Fe₂O₃ in R3̄c
functional: PBEsol
density of electronic states g(E) within roughly 0.4 eV on either side of the Fermi level: 0.718 states/eV per atom
near-EF spin polarization: -80.99 %
largest atomic spin magnetic moment: 0.925 μ_B
measured: Fe2O3 (hematite, R-3c): ordered moment = 4.9 μB (for Fe, bulk)

HfTiSi3Ge in Cm
functional: r²SCAN
density of electronic states g(E) within roughly 0.4 eV on either side of the Fermi level: 0.272 states/eV per atom